Mg₂Sn₂Se₃Te (space group Cm) | DFT (LDA) | formation energy -0.74 eV per atom
Mg₂GaSn (space group I4/mmm), on the lattice of Mg2AlSn | DFT-PBEsol | density of states within about 0.2 eV of the Fermi level 0.414 states/eV per atom | mean Fermi velocity 12.57 10⁵ m/s | Drude plasma energy (mean over directions) 9.322 eV | Drude plasma energy (in the basal plane) 9.871 eV | Drude plasma energy (along c) 8.113 eV | resistivity times mean free path, ρλ (mean over directions) 7.654 10⁻¹⁶ Ω m²
AgGa₄AlS₈ (space group P-42m) | DFT-HSE06 | density 3.594 g/cm³ | mean distance to the nearest neighbour 2.278 Å | lattice constant a 5.215 Å | lattice constant c 11.39 Å | mean distance from the S site to its 3 nearest neighbours 2.339 Å
K3RbGe2As4 (space group Cm), +1% uniaxial strain along [100] | DFT-PBEsol (remark: doubtful) | mean electronic relative permittivity 7.182 | long-wavelength refractive index (mean over directions) 2.680
Sc4Pt4Bi3Sb (space group P-43m) | DFT-r2SCAN | volume 22.5 Å³ per atom
RbCl (rubidium chloride) (space group R3m) | DD-RSH-CAM | theoretical smallest direct gap 8.509 eV; vs lab value: RbCl (Fm-3m): band gap 8.3 eV
TaVSn (space group Imma) | MACE-MPA-0 (machine-learned potential) (remark: without LO-TO splitting) | highest zone-center phonon 317 cm⁻¹
Ga₃AlPAs₃ (space group P3m1), +2% biaxial strain in the (0001) plane | GFN1-xTB (tight binding) | lowest optical phonon at the zone centre (negative if imaginary) 43.18 cm⁻¹
Cd₂Sn₂PSb₃ (space group C2) | DFT (LDA) (remark: doubtful: it includes the strain energy of another functional's geometry) | formation energy 0.01 eV per atom
PbCdSn₂Sb₄ (space group I-4) | DFT-PBEsol (remark: without LO-TO splitting) | highest zone-center phonon 166 cm⁻¹
NaAgGa₂S₄ (space group I-4) | DFT-PBEsol | lowest optical phonon at the zone centre (negative if imaginary) 50.45 cm⁻¹ | mean electronic relative permittivity 5.953 | long-wavelength refractive index (mean over directions) 2.440
InGa₃AlAs₅ (space group R3m) | DFT-r2SCAN | hole mass (harmonic mean over directions) 0.150 m_e